HSE predicts that AgZnInTe₃ (Cm) has a theoretical energy gap of 1.02 eV. Boltzmann equation in r²SCAN+U gives Dy2NiPtO6 (P21/c) (temperature: 300) a lattice thermal conductivity anisotropy κ_max/κ_min at 300 K (r2SCAN+U, BTE) of 1.48, a r2SCAN+U average phonon linewidth-to-frequency ratio at 300 K of 2.3 % and a r2SCAN+U coherence fraction κC/(κP + κC) at 300 K of 7.82 %. Boltzmann equation in r²SCAN+rVV10 gives CdInAlS₄ (I4̄) a κL,max/κL,min at 300 K (r2SCAN, BTE) of 1.15, a κ_lat along the lowest-conductivity axis (T = 300 K, BTE, r²SCAN) of 5.83 W/m-K, a mean phonon Γ/ω (r2SCAN+vdW, 300 K) of 1.5 % and an orientation-averaged phonon thermal conductivity at 300 K from r²SCAN Boltzmann transport calculations of 6.12 W/m-K. r²SCAN predicts that Sc₂Cu₂In (P4/mbm) has a cell volume per atom of 17.9 Å³/atom. HSE06 with independent particles gives MgMo₃S₄ (P1̄) an electronic contribution to the relative permittivity from HSE06 bands at the independent-particle level of 11.60 and a linear absorption coefficient at a wavelength of 248 nm from HSE06 hybrid-functional bands of 105.79 per μm. vdW-DF-cx gives I-copper tungsten selenide a cell volume per atom of 23.0 Å³/atom. r²SCAN predicts that Tm₄Ir₇Ge₆ (Im3̄m) has an electron-phonon resistivity at 300 K of 39.4 micro-ohm cm. Boltzmann equation in r²SCAN+rVV10 predicts that AgMgGaTe3 (Cm) has a fraction of the phonon thermal conductivity carried by interband tunneling at 300 K (r2SCAN BTE) of 3.11 %, a κL,max/κL,min at 300 K (r2SCAN, BTE) of 1.50, a κ_lat along the lowest-conductivity axis (T = 300 K, BTE, r²SCAN) of 1.68 W/m-K, a mean relative phonon linewidth at 300 K (BTE, r2SCAN) of 2.65 % and an average κ_lat (r2SCAN+vdW, 300 K) of 1.98 W/m-K. strained cells' stresses (r²SCAN) gives pseudowollastonite-type strontium germanate an input longitudinal modulus for the AMSET calculation of 122 GPa. HSE06, on the structure from r²SCAN+U, of the electrons alone, at long wavelengths predicts that trirutile cobalt antimonate has an optical index n of 2.028 and a birefringence δ of 0.102. r²SCAN gives Rb₂LaNb₂O₇ (Cmcm) an unscreened plasma frequency along a of 0.05 eV, an unscreened plasma frequency along b of 2.87 eV and an unscreened plasma frequency along c of 2.94 eV. HSE gives ordered In₀.₅Al₀.₅Te (I4/mcm) a minimum vertical separation between the two lowest conduction bands near the CBM (HSE06, up to 5 eV) of 1.90 eV. r²SCAN gives Nb₇B₄C₄ (Immm) a phonon-limited resistivity at 300 K along the most conductive direction (r2SCAN, with any spin-orbit correction) of 20.82 micro-ohm cm. r²SCAN gives the (10-11) surface of Ti2VMo2 (R-3m) an electron work function of 3.64 eV. DD-RSH-CAM with spin-orbit coupling gives Al₂Ge₄O₁₀(O₂) (P1̄) an offset of the lowest direct gap above the band gap calculated with DD-RSH-CAM of 0.00 eV. r²SCAN gives Li₂Ni₂Si (R3̄m) a modulus of rigidity (G) of 63 GPa and an E of 147 GPa.